DFT results

Calculations on orthorhombic VIr (uniaxial strain ε = -0.5% along [100]) with HSE06 yield a calculated band gap of 0.0 eV.
Calculations on Hf2CSe MAX phase with r²SCAN yield a mean atomic volume of 16 Å^3/atom.
With PBEsol, we obtain for Pb6Se2S3 in C2 an enthalpy of formation of -0.4 eV atom⁻¹.
Calculations on PdSnS2 in R-3m, no. 166 (lattice parameters set to PdSnSe2 values) with LDA yield a calculated band gap of 0.0 eV.